DFT results

- clean (100) surface of TiN, surface Ti atom (bonded to 5 N, and to 2 C of the adsorbate; 0.1 Å below the adsorbate-free surface's top heavy atom) beside intact adsorbed benzaldehyde, coverage = 0.86/nm2: PBEsol ΔSCF on r²SCAN+rVV10 geometries (remark: its lab check passed, but had no case like this; its calibration, in a metal, may not carry over) Fermi-referenced Ti 2p3/2 XPS binding energy calibrated to a single measured peak 454.89 eV
- BuPO3H2 adsorbed on bare Mo(110), not dissociated, surface concentration 0.65E14 cm-2: vdW-DF2 shortest O-Mo bond length between adsorbate and surface 2.37 Å
- NiSi2 in Fm-3m, interstitial F, in the lowest form on its migration path: GGA-PBEsol (remark: not checked against measurements) defect relaxation volume 5.3 Å^3
- second transition state in the aqueous cleavage of the Si-H bond of Si(GeH3)2(SiH3)-H (a cluster model of SiGe) by HF2⁻, 3 further explicit waters, etchant at 1 mol/L, associative path; at this point: Si-H breaks and H transfer: B3LYP-D4/C-PCM Si–H_LG distance (LG: leaving group) 1.876 Å, imaginary frequency magnitude 344 cm⁻¹